| compound | space group | method | plasma frequency [eV] | rms Fermi velocity [×10⁵ m/s] | resistivity times mean free path [×10⁻¹⁶ Ω m²] | lowest plasma frequency [eV] | highest plasma frequency [eV] | resistivity times mean free path along best axis [×10⁻¹⁶ Ω m²] |
|---|---|---|---|---|---|---|---|---|
| Au5 Ni2 Pd5 | C2/m | DFT-r2SCAN | 4.99 | 4.96 | 12.7 | 4.45 | 5.45 | 10.6 |